hexagonal La2O3 with a bare (0001) surface, B atom (in B2H6; bonded to 4 H, and to La of the surface) of reacted B2H6 (rearranged), surface coverage 0.83 nm⁻² by r²SCAN ΔSCF on r²SCAN+rVV10 geometries (remark: not checked against measurements; other products may be lower) => B 1s chemical shift in the initial-state approximation, referenced to boron bonded to 4 H and one B in the free B2H6 molecule -2.00 eV